Simulation summary

| Formula | Case | Method | Remark | Onset of the O K-edge absorption (where the cross-section reaches 0.25 Mb) [eV] | Centroid of the O K-edge absorption (over 528 to 548 eV) [eV] | Peak energy of the O K-edge absorption (1st of 4 peaks) [eV] | Peak energy of the O K-edge absorption (2nd of 4 peaks) [eV] | Peak energy of the O K-edge absorption (3rd of 4 peaks) [eV] | Peak energy of the O K-edge absorption (4th of 4 peaks) [eV] |
|---|---|---|---|---|---|---|---|---|---|
| non-crystalline InGaZnO₄ formed by cooling at 270 kelvin per picosecond | O atom (neighbours Ga at 1.84 Å (which has 4 O), In at 2.07 Å (5 O), In at 2.17 Å (5 O)), defect-free, quenched sample 1, 1 eV broadening, energy scale calibrated to ZnO's measured peak | LAK with a full core hole on r2SCAN geometries | such values missed their lab check; a learned potential made the glass | 531.65 | 538.47 | 533.3 | 535.7 | 540.6 | 544.1 |